| Formula | Space group | Method | Electron band mass [m₀] |
|---|---|---|---|
| C₆H₇N₅O₄S | P1̄ | r2SCAN+rVV10 | 9.50 |
| RbTl₂ZnCl₅ | I4/mcm | r2SCAN+rVV10 | 0.66 |